DFT results

Within r2SCAN on HSE06 geometries, Ag on Zn's site next to Na on Zn's site in wurtzite ZnO [P63mc] (charge -1, spin 1/2, about Cs symmetry, nucleus: O with 3 Zn at 1.94 to 1.95 Å and 1 Ag at 2.26 Å, 2.26 Å from the atom with the most spin, mean of 2 alike) (remark: sensitive to the k-mesh; the sign means little, as η is near 1) is found to have a quadrupole coupling eQVzz/h of ¹⁷O of -1.01 MHz.